DFT results

Within r2SCAN with independent particles and G0W0's gap, trigonal NaP<sub>2</sub>ScSe<sub>6</sub> in P-31c (gap: G0W0, wavelength: 365, thickness: 500) is found to have a spread in the absorption edge across light polarizations of 0.03 eV, an α(365 nm) of 0.00 per μm, an electronic contribution to the relative permittivity at the independent-particle level of 5.72 and an Abbe coefficient of 12.9.
Within r2SCAN with independent particles and HSE06's gap, cubic Ca<sub>2</sub>Si in Fm-3m (gap: HSE06, wavelength: 589, thickness: 500) is found to have a spread in the absorption edge across light polarizations of 0.00 eV, an α(589 nm) of 19.89 per μm, a photovoltaic efficiency limit for an absorber thickness of 500 nm of 30.1 % and an electronic contribution to the relative permittivity at the independent-particle level of 9.92.
Within r2SCAN+U with independent particles and r2SCAN+U's gap, ilmenite-type CoMnO<sub>3</sub> (gap: own, wavelength: 589, thickness: 500) is found to have a spread in the absorption edge across light polarizations of 0.14 eV, an α(589 nm) of 11.24 per μm, a photovoltaic efficiency limit for an absorber thickness of 500 nm of 30.7 % and an electronic contribution to the relative permittivity at the independent-particle level of 7.70.
tetragonal AsBaFZn in P4/nmm (gap: G0W0, wavelength: 808, thickness: 500) was studied in r2SCAN with independent particles and G0W0's gap, where its spread in the absorption edge across light polarizations equals 0.60 eV, its α(808 nm) equals 0.01 per μm, its photovoltaic efficiency limit for an absorber thickness of 500 nm equals 4.5 % and its electronic contribution to the relative permittivity at the independent-particle level equals 6.81.